Computed values

bare W(110), surface W atom (bonded to 10 W, and to Cl of the adsorbate; level with the adsorbate-free surface's top heavy atom; one of 6 alike) beside intact adsorbed MoCl5, coverage 0.88 per nm²
functional: r²SCAN+rVV10
remark: may be in another magnetic state; at best metastable, as a reacted form is lower
shortest W-W bond distance: 2.68 Å
max. W-W bond distance: 3.19 Å
W–Cl bond length to the adsorbate: 2.70 Å